Simulation summary

1. HfFe₆Ge₄Si₂ (No. 191): r2SCAN single-crystal elastic constant C11 287 GPa, single-crystal elastic constant C12 85.2 GPa, single-crystal elastic constant C13 72.2 GPa, single-crystal elastic constant C33 354 GPa, single-crystal elastic constant C44 80.3 GPa
2. NpCm₂N₄ (No. 55): r2SCAN E_form -1.6 eV per atom
3. Ba₂InSbAs (No. 11): r2SCAN+rVV10 CIE 1976 lightness 66, CIELAB red-green coordinate a* 2, CIELAB b* -1, C* 2
4. KLu2CuS4 (Cmcm): r2SCAN hole eff. mass (a direction) 0.40 m_e, hole mass parallel to the c-axis 1.4 m_e, hole effective mass along the b axis 4.3 m_e
5. ScHf₃Zr₄N₈ (No. 166): r2SCAN unscreened plasma energy of the conduction electrons 6.99 eV, lowest bare plasma energy over all polarisations 6.28 eV, lowest plasmon energy ħω_pl 3.10 eV, energy width of the transparent range above the plasmon 0.08 eV, plasmonic quality factor −ε_1/ε_2 at 633 nm 6.6, solar absorptance of an opaque sample 14 %
6. GdBN₂ (No. 167): r2SCAN electron band mass 0.77 m_e
7. BaV₁₀S₁₆ (No. 2): r2SCAN plasma energy 0.52 eV, root-mean-square Fermi velocity 1.11 ×10⁵ m/s, ρ_0λ product 216 ×10⁻¹⁶ Ω m², lowest Drude plasma frequency 0.24 eV, maximum plasma frequency 0.78 eV, ρ × λ (best axis) 104 ×10⁻¹⁶ Ω m²
8. Sc₃O₃(AsO₄) (No. 160): r2SCAN density of states effective mass for electrons 6.3 m_e, conduction-band effective DOS at 300 K 4e+20 per cm³, energy difference between the first and second conduction bands 0.54 eV, hole effective mass m_h* 3.4 m_e, effective hole mass for density of states calculations 11 m_e, hole effective density of states (Nv) at 300 K 8.8e+20 per cm³